DFT results

When V2CoNi5 (space group Pbam) is calculated with r2SCAN + SOC, the magnetocrystalline anisotropy constant is 0.034 MJ/m³ and the E_MCA is 0.0062 meV per magnetic atom.

When GaV5 (space group Cmmm, orthorhombic) is calculated with r2SCAN + SOC, the magnetocrystalline anisotropy constant is 0.032 MJ/m³ and the E_MCA is 0.0055 meV per magnetic atom.